Computed values

formula & method & remark & electron mass in HSE06, in the heaviest direction [mₑ] \\
\hline
weberite-type Pr3NbO7 & HSE06 & or more, without spin-orbit coupling & 50 \\